Computed values

| Formula | Space group | Method | Remark | Highest zone-center phonon [cm-1] |
|---|---|---|---|---|
| V7Ru | Im-3m | PBEsol | without LO-TO splitting | 300 |
| Hf3Zr2VN6 | P3m1 | PBEsol | without LO-TO splitting | 656 |
| Nb4AlC2 | R-3m | PBEsol | without LO-TO splitting | 650 |
| RuAgPtNiAl₄ | Pmmm | PBEsol | without LO-TO splitting | 410 |